compound & symmetry & functional & mean atomic volume [Å³/atom] \\
\hline
BaSrSn & F-43m & DFT-LDA & 43.0 \\
ScPdAg & Cmcm & r2SCAN meta-GGA & 17.5 \\